Computed values

When the reaction GeH4(g) + Cl* → H* + GeH3Cl(g) (exchange with a surface group; the two bonds swap partners) at a surface Ge atom next to Si on Cl-covered Si(001)-2×1 (2.36 nm² supercell) is calculated with transition-state theory on HSE06-D3(BJ)//r2SCAN+rVV10 (remark: not checked against measurements), the decadic logarithm of the rate per available site in 1/s, from the gas phase over the barrier, at 1 Torr and 400 °C is -6.7, the decadic logarithm of the rate per available site in 1/s, from the gas phase over the barrier, at 1 Torr and 600 °C is -4.4, the decadic logarithm of the rate per available site in 1/s, from the gas phase over the barrier, at 1 Torr and 800 °C is -3.0 and the decadic logarithm of the rate per available site in 1/s, from the gas phase over the barrier, at 1 Torr and 1000 °C is -2.0.
When a carbon dopant on a nitrogen site next to the oxygen vacancy in sinoite (Si2N2O) (charge 0, spin 1/2, about C1 symmetry, nucleus: Si with 3 N at 1.74 to 1.76 Å, 3.9 Å from the atom with the most spin) is calculated with r2SCAN on HSE06 geometries (remark: the isotropic part lacks core polarization), the isotropic part of the ²⁹Si hyperfine tensor is -34.8 MHz and the axial spin-dipolar term b of the ²⁹Si A-tensor (A∥ = a_iso + 2b) is -2.80 MHz.
We ran hybrid DFT (HSE06) on C on S's site in 2H-MoS2 [P63/mmc] (remark: a further charge may be stable) and found that its maximum stable charge state, q_max is 0.00 e and its lowest charge state that is stable is -1 e.
We ran r2SCAN+rVV10 on a gain peak (mostly the umbrella of CH3 bonded to Ge) in the infrared difference spectrum (after less before, reacting groups only, field normal to the surface, 20 cm-1 line width) of the step SiH3CH3(g) → SiH3* + CH3* (at the two atoms of one dimer (bare Ge and bare Ge)) on Si(001)-2×1 with all other surface sites capped by H (2.4 nm² surface cell) (remark: not checked against measurements; this method's intensities are noisy on Si and Ge, and weak ones by twofold or more; the product may have lower forms) and found that its infrared intensity per cell of a single line as high as the gain peak is 1.8 km/mol.
When Ta(cyclo[CCHCHCHCH]) adsorbed on Al-terminated Al3Ta(110) is calculated with r2SCAN+rVV10//rev-vdW-DF2 (remark: the same calculation in rev-vdW-DF2 missed its lab check), the formation energy, ΔE_form, using solid Ta, CH4 gas and H2 gas as references is 6.52 eV.
When an O atom (bonded to 2 In and 1 Ga; 1.41 Å from the defect) at an O vacancy holding two H (charge +2; as one H on metal and a hydroxyl; the missing O was bonded to 3 In; nearest metals In at 2.0 Å, In at 2.1 Å, In at 2.3 Å, Zn at 3.1 Å and In at 3.2 Å) in glassy InGaZnO4 is calculated with HSE06 on r2SCAN geometries (remark: such values missed their lab check; a learned potential made the glass), the C_Q (e²qQ/h) of ¹⁷O is 3.18 MHz.
When carbon at an interstitial site in Ge (charge state +1, 1 unpaired electron, free-carrier scattering neglected) is calculated with r2SCAN + T-matrix and Boltzmann transport (remark: this method missed its lab check on dopants that give free carriers; leaves out scattering by the defect's spin or reorientation; rough, as its electronic state depends on the k-points), the phononic thermal conductivity at 300 K with 1 × 10¹⁷ defects per cubic centimeter is 60.3 W m-1 K-1, the lattice thermal conductivity at 300 K for a defect concentration of 1 × 10¹⁸ cm⁻³ is 59.5 W m-1 K-1, the κ_lat(300 K) at a defect concentration of 1×10¹⁹ cm⁻³ is 53.5 W m-1 K-1, the lattice thermal conductivity at 300 K for a defect concentration of 1 × 10²⁰ cm⁻³ is 34.6 W m-1 K-1 and the 300 K lattice thermal conductivity at a defect density of 1E21 cm-3 is 13.8 W m-1 K-1.
We ran PBEsol on HSE06 geometries on the model's 2 Si atoms bonded to three Si and one O in the Si in a stack of La-incorporated HfO2/SiO2 on Si(001) (remark: atoms' shifts narrowly missed their lab check; one small model of the interface; the frozen core made Si's shifts 12% too large in test molecules) and found that its average Si 2p binding-energy shift in the initial-state approximation, referenced to the mean of the interior Si atoms is 0.76 eV, its lower end of the range of initial-state Si 2p binding energy shifts from the average line inside the Si is 0.57 eV and its highest Si 2p core-level binding-energy shift without final-state effects, measured from the mean line inside the silicon is 0.94 eV.
We ran harmonic transition-state theory on r2SCAN+rVV10//rev-vdW-DF2 on the surface reaction CH3CH2CH3_ads → CH3CH2CH2_ads + H_ads on Al3Sc(111), Al/Sc termination (remark: the same calculation in rev-vdW-DF2 missed its lab check on barriers) and found that its log10 of the forward rate constant in s⁻¹ at 200 °C is -0.8, its log10 of the forward rate constant in s⁻¹ at 300 °C is 1.4, its log10 of the forward rate constant in s⁻¹ at 400 °C is 3.0, its log10 of the site-normalized backward rate constant in s⁻¹ at unit coverages, 300 °C is 1.9 and its log10 of the reactive sticking coefficient at 300 °C is -10.6.
We ran PBE0-D3(BJ) on the gas-phase reaction Ir(iPr-amd)(CO)2 + NH3 → Ir(NH2)(CO)2 + HiPr-amd (iPr-amd: N,N'-diisopropylacetamidinato) (remark: not checked against measurements) and found that its ΔH_298K for the reaction is 128.3 kJ mol⁻¹ and its reaction entropy change at 298 K, 1 bar is 35 J/(mol K).
When dissociative ionization of gaseous VOF2 into VF2 + O⁺ + 2 e⁻ by electron impact is calculated with PBE0-D3(BJ)//ωB97X-D3(BJ) (remark: not checked against measurements), the 0 K thermochemical threshold energy is 19.37 eV.
When the reaction O-Hf(NEtMe)3* + NH3 → O-Hf(NH2)(NEtMe)2* + HNEtMe (co-reactant's ligand exchange; following O-H* + Hf(NEtMe)4 → O-Hf(NEtMe)3* + HNEtMe; the grafted Hf is bonded to one O and one OH of the surface) on α-cristobalite SiO2(101) with 4.9 single silanols per nm² (1.63 nm² cell) is calculated with RPBE//r2SCAN+rVV10 (remark: not checked against measurements; other bonds change too), the reaction energy ΔE, separated reactants → separated products is -1.96 eV and the pre-desorption reaction energy, from separated reactants to adsorbed products is 0.13 eV.